First-principles data

Ge(100)-2×1 surface saturated with H–Ge–Ge–OH dimers, all oriented the same way within a row, surface Ge atom (bonded to O and 2 Ge, and to F of the adsorbate; 1.5 Å below the adsorbate-free surface's top heavy atom) beside reacted F2 (split into 2 × F (on Ge)), coverage 0.78 per nm² by HSE06 ΔSCF on r²SCAN+rVV10 geometries (remark: a 3p hole stands in for the 3d one; other products may be lower) → core-level Ge 3d5/2 binding energy (from the vacuum level of the adsorbate-free surface, calibrated to one measured line) 35.17 eV, core-level Ge 3d5/2 binding-energy shift (relative to the substrate's own line) 1.22 eV